First-principles data

- near-interfacial V_O defect with one S atom added, a-SiO<sub>2</sub> on a-InGaZnO<sub>4</sub>, model #2, 6.6 Å into the amorphous InGaZnO4 from interface 1: HSE06 (remark: one site in one model; a metastable level; the glass itself may hold the carrier; this method missed its lab check) E(+2/+1) − E<sub>V</sub>, with E<sub>V</sub> of amorphous InGaZnO<sub>4</sub> 2.35 eV, E(+1/0) − E<sub>V</sub>, with E<sub>V</sub> of amorphous InGaZnO<sub>4</sub> 0.74 eV
- an O vacancy with added Cl near the interface of amorphous Al2O3 on amorphous InGaZnO4, 6.4 Å into the amorphous InGaZnO4 from interface 1: HISS (remark: one site in one model; a metastable level in HSE06; includes a wider rearrangement of the stack; the same calculation in HSE06 missed its lab check) E(+3/+2) − E<sub>V</sub>, with E<sub>V</sub> of amorphous InGaZnO<sub>4</sub> 1.49 eV, E(+2/+1) − E<sub>V</sub>, with E<sub>V</sub> of amorphous InGaZnO<sub>4</sub> 1.35 eV